Simulation summary

formula & space group & functional & mass per unit volume [g/cc] & formation energy with respect to competing phases [meV atom⁻¹] & cohesive energy (E_coh) [eV atom⁻¹] \\
\hline
CsLiHg2Br6 & P-1 & r2SCAN+rVV10 & 5.61 & 28 & 2.35 \\